First-principles data

According to r²SCAN+rVV10, Ge2O3 (space group #148) has a computed bandgap of 3.20 eV.